Simulation summary

Y6PdIn2 (P-62m) was studied in LDA, where its DOS within ~0.4 eV of EF equals 1.431 states/eV per atom.
Within HSE, the (10-10) surface of TaIrRh (P63/mmc) (7.6 Å film) is found to have a work function Φ of 3.88 eV.
A substitutional La impurity at the Ba site in trigonal Ba2Zn6Sn3 (P31m) (1-in-6 replacement) was studied in MS0 (remark: doubtful: it includes the strain energy of another functional's geometry), where its energy of substitution equals -0.47 eV.
The neutral Na self-interstitial in glaserite-type Rb1.5Na0.5RuO4 (cell size N_atoms = 28) was studied in r²SCAN, where its maximum host-atom displacement equals 1.443 Å.
orthorhombic Mo3Pd13 (Amm2) was studied in GGA-PBEsol, where its DOS within ~0.4 eV of EF equals 0.906 states/eV per atom.
Within PBEsol+SOC, a substitutional Fe impurity at the Ge site (site 1 of 2) in tetragonal YGe2NbO8 (I-4m2) (1-in-6 replacement) is found to have a highest spin magnetic moment among all atomic sites of 2.953 μ_B and a magnitude of the largest atomic orbital magnetic moment of 0.011 μ_B.
Within r²SCAN, orthorhombic Ba2MgAsSb(100) surface (Cmc2_1) (9.5 Å slab) is found to have an ionization energy of 3.57 eV.
A substitutional Te impurity at the S site (site 2 of 2) in monoclinic ordered CuBS1.5Se0.5 (C2) (1-in-12 replacement) was studied in HSE, where its calculated max. energy gap near EF equals 2.406 eV and its calculated E_gap (HOMO-LUMO) equals 2.406 eV.
Within SOGGA, monoclinic Ba2CaAg2S4(010) surface (C2/m) (8.1 Å slab) is found to have an ionization energy of 3.93 eV.
Within GGA-PBEsol, the (100) surface of CsVSe2 (C2/c) (10.5 Å film) is found to have a specific surface energy of 0.21 J/m^2.
monoclinic Y4PtSe2S (P2/m) was studied in rev-vdW-DF2, where its DOS within ~0.4 eV of EF equals 0.564 states/eV per atom.
Within rev-vdW-DF2, hexagonal lithium arsenide(0001) surface (P6_3/mmc) (7.8 Å slab) is found to have an E_vac − E_CBM of 2.08 eV.
Within r2SCAN+rVV10, orthorhombic MoCo3(100) surface (Pmmn) (4.0 Å slab) (remark: doubtful) is found to have a total magnetic moment per atom of 0.79 Bohr magnetons per atom.
Within HSE, monoclinic titanium trialuminide (C2/m) is found to have a DOS within ~0.4 eV of EF of 0.365 states/eV per atom.
Within GGA-PBEsol, cubic CePt3B (Pm-3m) is found to have a volume of 16.3 Å^3/atom.
cubic Ti4NiPt3Ge4 (P-43m) was studied in SevenNet-0 (machine-learned potential), where its formation energy equals -0.84 eV per atom.
A substitutional Ca impurity at the Cu site in černýite (CCdTS) (x_Ca = 25%) was studied in r²SCAN, where its calculated max. energy gap near EF equals 0.618 eV and its calculated E_gap (HOMO-LUMO) equals 0.000 eV. In experiments on undoped Cu2CdSnS4 (I-42m), the optical gap is 1.37 eV.
Within GGA-PBEsol, orthorhombic Mg5Rh6Bi (Cmmm) is found to have a lowest optical phonon frequency at Γ (imaginary shown as negative) of 85.33 cm⁻¹.
Within LDA, the (110) surface of CsUAgSe3 (Cmcm) (12.1 Å film) is found to have a total magnetic moment per atom of 0.33 Bohr magnetons per atom.
A substitutional Bi impurity at the Si site in rhombohedral Mg2Pd3Si (R-3m) (1-in-4 replacement) was studied in GGA-PBEsol, where its energy of substitution equals 1.82 eV.
Within LDA, tetragonal SrAg2Te2(100) surface (I4/mmm) (8.4 Å slab) is found to have a specific surface energy of 0.79 J/m^2.
The (101) surface of Nb5S4 (I4/m) (9.3 Å film) was studied in PET-MAD-S 1.6 (machine-learned potential), where its specific surface energy equals 1.51 J/m^2.
monoclinic PdNb2Te5Se (Cm) was studied in rVV10, where its volume equals 27.5 Å^3/atom.
Within GGA-PBEsol, a neutral Se monovacancy in orthorhombic lead diselenide (Pnnm) (cell size N_atoms = 24) is found to have an average outward breathing displacement of the defect's nearest neighbours of -0.278 Å and a maximum host-atom displacement of 0.303 Å.